First-principles data

Compound & Symmetry & Theory & Remark & E_form [eV/atom] & measured \\
\hline
Ba8Sb3As & Amm2, no. 38 & r²SCAN & - & -1.1 & - \\
In3GaAl2Sb6 & Pmm2, no. 25 & HSE06 & - & -0.2 & - \\
BaHgS2 & R-3m, no. 166 & rMS-RPBEl & - & -1.2 & - \\
ScTlGeBr6 & P312, no. 149 & LDA & - & -1.4 & - \\
Y3C2 & R-3m, no. 166 & HSE06+D3(BJ) & - & -0.4 & - \\
Sn2Ge3SeTe4 & Imm2, no. 44 & SOGGA & - & -0.2 & - \\
Hf2AlC & R3m & SevenNet-0 (machine-learned potential) & - & -0.7 & - \\
KTiO3 & C2/m & vdW-DF-cx & - & -2.6 & - \\
CsMgBiBr6 & P312, no. 149 & LDA & - & -1.5 & - \\
TaNbCo4B4 & Cmmm, no. 65 & r2SCAN+rVV10 & - & -0.5 & - \\
InGa5N6 & P3m1, no. 156 & MACE-MPA-0+D3(BJ) (machine-learned potential) & - & -0.5 & - \\
PdAuIn4 & P4/mmm & r²SCAN & - & -0.4 & - \\
ullmannite-type IrBiTe & - & PBEsol & - & -0.2 & - \\
Ba2LaTaSe6 & R-3, no. 148 & HSE06 & - & -1.7 & - \\
fluorite-type SnO2 & Fm-3m & RPA@r2SCAN & - & -1.7 & SnO2 (cassiterite, P42/mnm): formation enthalpy -577.63 kJ/mol (298 K) \\
Nb2Ga & I4/mmm & HSE06 & doubtful: it includes the strain energy of another functional's geometry & -0.3 & - \\